Computed values

[DFT-r2SCAN] GaAlAs2 (P-4m2) with a substitutional C concentration of 3.4×10²⁰/cm³ (3.12% of Al lattice sites), ordered alloy, periodically repeated neutral dopants, lattice constants fixed at the undoped r2SCAN values, no SOC (remark: not checked against measurements): conduction valley offset ΔE_Γ from the band edge (undoped host) = 0.074 eV, dopant-induced change in the offset of the zone-center conduction valley from the band edge = 0.107 eV, energy of the conduction-band valley at fractional position 0.94 along the Γ→M line relative to the conduction-band minimum, undoped host = 0.304 eV, Δ energy of the conduction valley 0.94 of the way from Γ to M above the CBM, doped vs. undoped = 0.030 eV